Computed values

| crystal | symmetry | theory | result |
|---|---|---|---|
| Sc2Pt4AlGe | Amm2 | r²SCAN | interband ε_2 at 3 eV 14; interband ε_2 at 5 eV 10 |
| Sc4Ag3Ga intermetallic | R-3m | r²SCAN | average Bader charge of Sc 1.52 e; average Bader charge of Ag -1.50 e; average Bader charge of Ga -1.59 e |
| SrPt5Al2 intermetallic | Immm | r²SCAN | DOS at E_F 0.29 per eV per atom |
| MnPd3Pt4 intermetallic | I4/mmm | r²SCAN | relative change in magnetic moment per unit volumetric strain, (dM/M)/(dV/V) 0.99; bulk modulus −V(∂P/∂V) 212 GPa |